DFT results

Crystal & Space group & Case & Functional & Remark & Result \\
\hline
substrate-free ZrO2 film 4 cation layers thick, cut parallel to the (010) plane of the non-polar Pbcn crystal & - & indices defined for lattice constants 5.0, 5.6, 5.2 Å, nothing adsorbed & r²SCAN+rVV10 & not checked against measurements & ΔE_bulk of the parent phase relative to the m-phase (P21/c) 142.5 meV per cation \\
Os2Al3 & No. 139 & random substitution of osmium by aluminum, 6.0 defects per 100 lattice sites, i.e. 15% of the Os sublattice & DFT-PBEsol & - & d_min(Os–Os) 2.98 Å; minimum interatomic distance r_min for Os-Al pairs 2.46 Å; d_min(Al–Al) 2.54 Å \\
hydrogenated amorphous silicon carbide (SiC:H) with 42% H (modelled as Si40C44H60) & - & reaction Si-H + H2 → Si-H + H2 of one molecule with one Si-H bond, at one 1.48 Å bond picked as typical, with the attacked Si bonded to H at 1.48, C at 1.85, C at 1.87 and C at 1.89 Å, and the leaving H to 1 Si & r²SCAN+rVV10 & not checked against measurements; the glass is a bond-switching model & reactant complex energy with respect to the isolated molecule and the empty glass -0.11 eV \\
W & No. 229 & unsupported (110) film with a thickness of 0.67 nm, made, 3 atomic planes, ordered array of 7 H adatoms per nm² on the upper surface & DFT-r2SCAN & - & DOS at EF per conductor atom 0.738 states/(eV atom) \\
InAs (F-43m) with Ge on 6.25% of the In sites (1.1×10²¹ cm⁻³) & - & periodic array of neutral dopants, at the undoped r2SCAN+rVV10 lattice, no spin-orbit coupling & DFT-r2SCAN & the same calculation in HSE06 missed its lab check & theoretical shift in band-gap energy when the undoped host is given as many electrons, balanced by a uniform positive background charge -0.015 eV \\
o-phase Hf0.5Zr0.5O2 MIM stack with TiN(111) as both electrodes & - & Hf atom (bonded to 5 O at 2.01 to 2.22 Å and 1 Ti at 3.46 Å; 2.8 Å into the orthorhombic Hf0.5Zr0.5O2 from the electrode's outer plane that the polarization points away from) in a stack & LAK ΔSCF on r²SCAN geometries & atoms' shifts narrowly missed their lab check; one small model of the interface; the stack's own moments are left out; a final state screened by an electron from the metal, up to 1 eV under the poorly screened one; the oxide's binding energies are probably too high & ΔEB(Hf 4f) relative to HfF4 vapor (solid referred to the Fermi level, vapor to the vacuum level) -8.93 eV \\
SiI3CH2CHCH2 dissociation into CH2CHCH2 and SiI3 on the Si-terminated (011) surface of MnP-type RhSi (lattice axes b < a < c) & - & - & harmonic transition-state theory on rev-vdW-DF2 & this method missed its lab check on barriers; a reactant or product has no intact minimum & log₁₀ of the forward rate constant kf (s⁻¹) at 200 °C 4.7; log₁₀ of the forward rate constant kf (s⁻¹) at 300 °C 6.4; log₁₀ of the forward rate constant kf (s⁻¹) at 400 °C 7.5; base-10 logarithm of the reactive sticking coefficient at 300 °C -1.0 \\
hydroxylated wurtzite ZnO(10-10), with 3.0 terminal OH, 3.0 bridging OH and 3.0 H2O per nm² & - & reaction O-H* + SiMe3(NMe2) → O-SiMe3* + HNMe2 (first ligand exchange), A = 1.34 nm² per surface cell & r²SCAN+rVV10 & not checked against measurements & reactant adsorption energy (negative if bound) -0.77 eV; E_rxn (separated products vs. separated reactants) -0.52 eV; E_rxn at the most stable site found (separated products vs. separated reactants) -0.90 eV; E_rxn with the gaseous product still adsorbed, relative to the separated reactants -0.92 eV; energy of desorption of the gaseous product 0.40 eV \\
non-crystalline Ga2O3 & - & O atom (bonded to 3 Ga at 1.88 to 1.93 Å), quenched structure 3, no defects & DFT-r2SCAN & such values missed their lab check; a learned potential made the glass & nuclear quadrupole coupling constant C_Q of ¹⁷O 5.32 MHz; η (EFG) 0.26 \\
gas-phase reaction Rh(hfac)3 + H2 → RhH(hfac)2 + Hhfac & - & hfac: hexafluoroacetylacetonato & PBE0-D3(BJ) & not checked against measurements & enthalpy change of the reaction at 298 K 54.4 kJ mol⁻¹; reaction entropy ΔSr (298 K, 1 bar) 104 J/(mol K) \\
bond-breaking step that turns adsorbed PF3 into adsorbed PF2 plus fluorine adatom on Al/Rh-terminated RhAl(110) & - & - & rev-vdW-DF2 & this method missed its lab check & activation energy (Ea) relative to the adsorbed reactant state 0.94 eV; transition-state energy relative to the gas-phase reactant -0.81 eV \\
a-SiO2 with a surface OH coverage of 4.1 per nm² & - & reaction [C5H13O2Si]* + Ru(chd)(CO)3 → [C5H13O2Si]Ru(chd)(CO)2* + CO (Ru(chd)(CO)3 = tricarbonyl(1,3-cyclohexadiene)ruthenium) at a full inhibitor layer of trimethoxy(propyl)silane (bound by Si(nPr)(OMe)3 + H* → SiC5H13O2* + CH4O; 2.8 per nm²), less one molecule per cell,, 1.45 nm² surface unit cell, gas-phase pressure of 10 Pa & transition-state theory on r²SCAN+rVV10 & not checked against measurements; an unconfirmed saddle; one patch of a glass that a learned potential made; the slab has a lower form; with estimated vibrations & log10 of the prefactor of the reaction from the adsorbed state in s⁻¹ at 250 °C 12.6; log10(k/s⁻¹) from the adsorbed state at 250 °C -5.3 \\